Calculated properties

| Formula | Symmetry | System | Theory | Remark | Result | experiment |
|---|---|---|---|---|---|---|
| triclinic B2FeHfO6 | P-1 | - | DFT (PBE) | - | net magnetic moment 0.0 μB/atom | - |
| cubic S4TaTl3 | I-43m | - | HSEsol | - | formation energy -0.7 eV/atom | - |
| tetragonal BrLuO | P4/nmm | - | HSE06+D3 | - | net magnetic moment 0.0 μB/atom | - |
| hexagonal MnNa6Te4 | P63mc | - | r2SCAN meta-GGA | - | largest atomic moment 4.34 μB; magnetisation 0.00 T; lead of parallel spins over the best other order -2 meV per magnetic atom | - |
| MnTeO3 | Pnma | - | DFT (PBEsol) | - | formation energy -1.2 eV/atom | - |
| tetragonal Mn4Ni3Pt | P4/mmm | - | r2SCAN meta-GGA | - | formation energy -0.4 eV/atom | - |
| orthorhombic Ba4Mn3O9 | Imm2 | - | r2SCAN meta-GGA | - | formation energy -2.6 eV/atom | - |
| monoclinic BBa2O6Ta | P21/m | - | r2SCAN meta-GGA | - | computed band gap 4.1 eV | - |
| orthorhombic Au2Cs3GaPt2 | Pmmn | - | r2SCAN meta-GGA | - | formation energy -0.2 eV/atom | - |
| tetragonal Au3Ho | I4/mmm | no spin | r2SCAN meta-GGA | - | formation energy -0.7 eV/atom | - |
| Ni3(AsO4)2 | Cmce | - | r2SCAN+U | - | formation energy -1.4 eV/atom | Ni3(AsO4)2 (phase not stated): formation enthalpy = -1849.3 kJ/mol (298.15 K) |
| SrZn2 | P4332 | - | r2SCAN meta-GGA | - | net magnetic moment 0.0 μB/atom | - |
| triclinic Cr3O8 | P-1 | - | r2SCAN meta-GGA | - | largest atomic moment 1.55 μB; magnetisation 0.00 T; lead of parallel spins over the best other order -12 meV per magnetic atom | - |
| ZrPt4 | I4/m | - | DFT (PBE) | - | bulk modulus 216 GPa | - |
| cubic Rh7Sc4Si6 | Im-3m | - | DFT (PBEsol) | - | volume 15 Å³/atom | - |
| cubic RhSbTa | F-43m | - | r2SCAN meta-GGA | - | net magnetic moment 0.3 μB/atom | - |
| monoclinic AsLiSTe | C2 | - | HSE06 hybrid DFT | - | computed least direct gap 0.65 eV | - |
| rhombohedral Cl4CsMn | R-3 | - | DFT (PBE) | - | net magnetic moment 0.7 μB/atom | - |
| triclinic Cl5CoMo | P-1 | - | r2SCAN+rVV10 | - | volume 23 Å³/atom | - |
| NaInTe2 | I4/mcm | - | r2SCAN+rVV10 | - | energy given off on taking up O2 4.93 eV per molecule; mass that the first step takes up as O2 4.7 % | - |
| orthorhombic BaEr3NO4 | Cmc21 | - | DFT (PBE) | 4f levels left out | computed band gap 2.1 eV | - |
| tetragonal As2Mg5Si | I-4m2 | - | r2SCAN+rVV10 | - | net magnetic moment 0.0 μB/atom | - |
| cubic AlNbRe2 | Fm-3m | - | r2SCAN meta-GGA | - | density 13.41 g/cm³; cohesive energy 6.50 eV/atom; states at Fermi level 0.73 per eV per atom | - |
| trigonal BIr6W2 | P-3m1 | - | r2SCAN meta-GGA | - | net magnetic moment 0.0 μB/atom | - |